DFT results

## magnesium oxide (Fm-3m), N–vacancy complex (N_{O}–V_{O})
PBE0 results
transition level above valence band (+2/+1): 1.90 eV
transition level above valence band (+1/0): 3.53 eV
transition level above valence band (0/-1): 4.70 eV

## silica (I-42d), N atom occupying an O lattice site
r2SCAN with HSE06 band edges results
emission width at 300 K (hole capture at charge -1): 0.87 eV

## PdIrB (Fdd2), dilute Al solute
DFT-r2SCAN results
remark: it replaces Pd
heat of solution at saturation: -0.08 eV
change of volume: -0.2 Å³ per solute atom

## CsCa(N₃)₃·H₂O (P-1), F atom occupying an O lattice site, in equilibrium with the phases into which the crystal would decompose
r2SCAN with HSE06 band edges results
formation energy with Fermi level in mid gap: 1.61 eV

## WCoP (Pnma), (100) surface, ending in W over Co
DFT-r2SCAN results
tensile surface stress averaged over directions: 2.2 N/m

## magnesium sulfate (Pnma), interstitial H atom
r2SCAN with HSE06 band edges results
zero phonon line (hole capture at charge -1): 4.48 eV
relaxation energy (hole capture at charge -1): 3.56 eV

## Mg2SeS (P3m1), Se vacancy
r2SCAN with HSE06 band edges results
transition level above valence band (+2/+1): 1.95 eV
transition level below conduction band (+2/+1): 1.91 eV
transition level above valence band (+1/0): 2.19 eV
transition level below conduction band (+1/0): 1.67 eV

## C3H6MnN4O4 (Pca21), (010) surface, ending in N over N and N
r2SCAN+rVV10 results
surface energy: 0.5 J/m²

## AlK₃As₂ (P-1), C atom occupying an As lattice site, site 2i at 0.37 0.28 0.65, in the growth that favours it most
r2SCAN+rVV10 with HSE06 band edges results
remark: further charges may be stable
formation energy with Fermi level at valence band top (charge +3): 2.27 eV
formation energy with Fermi level at valence band top (charge +2): 1.86 eV
formation energy with Fermi level at valence band top (charge +1): 2.41 eV
formation energy with Fermi level at valence band top (charge 0): 2.80 eV
formation energy with Fermi level at valence band top (charge -1): 3.98 eV

## β-Ga2O3 (C2/m), O vacancy
PBE0 results
transition level above valence band (+2/0): 3.14 eV

## CaV2O6 (C2/m), N on O's site, site 4i at 0.25 0 0.4, in the growth that favours it most
r2SCAN with HSE06 band edges results
remark: further charges may be stable
formation energy with Fermi level at valence band top (charge +3): 0.24 eV
formation energy with Fermi level at valence band top (charge +2): 1.40 eV
formation energy with Fermi level at valence band top (charge +1): 2.77 eV
formation energy with Fermi level at valence band top (charge 0): 4.03 eV
formation energy with Fermi level at valence band top (charge -1): 6.32 eV

## Sn₃Sr(0001) surface (R-3m), Sr-terminated, with 3 Sn beneath
DFT-r2SCAN results
work function: 3.5 eV